Calculated properties

formula; symmetry; case; functional; volume [Å³/atom]
ZnCrF6; R-3; +2.4% strain applied along the [0001] axis; DFT (r2SCAN); 11.9
CsScS2; P6_3/mmc; -; PET-MAD-S 1.6 (machine-learned potential); 25.9